Computed values

| Formula | Symmetry | System | Method | Remark | Mean electron mass [m_e] | measured |
|---|---|---|---|---|---|---|
| ilmenite sodium metaantimonate | R-3, no. 148 | -1% biaxial strain in the (0001) plane | LDA | - | 0.38 | - |
| ordered InSe0.5S0.5 | - | two-dimensional crystal, +1.5% biaxial strain in its plane | r2SCAN | - | 0.22 | - |
| ZrSrCO | P3m1, no. 156 | - | PBEsol | doubtful | 0.46 | - |
| rutile tin(IV) oxide | - | +3.38% shear strain between [100] and [001] | PBE | - | 0.17 | unstrained SnO2 (P42/mnm): electron mass = 0.3 m_e (density-of-states) |
| β-quartz silicon(IV) oxide | - | +1.5% shear strain between [1-100] and [11-20] | PBEsol | - | 0.53 | SiO2 (amorphous): electron mass = 0.5 m_e (film, tunnelling effective mass, thermally grown thin oxide, Fowler-Nordheim tunnelling) |
| caesium magnesium bromide (CsMgBr3) | P6_3/mmc, no. 194 | - | PBE+D3(BJ) | - | 0.31 | - |
| AlGaCu2O4 | C2/m, no. 12 | - | PBE+U | - | 0.44 | - |
| alpha-sodium aluminum dioxide | R-3m, no. 166 | - | PBEsol | - | 0.38 | - |